{"compound": "SnZrO3", "space_group": "R-3", "system": "nanosheet, number of layers: 1", "method": "HSE06 hybrid DFT", "ionisation energy [eV]": 6.18}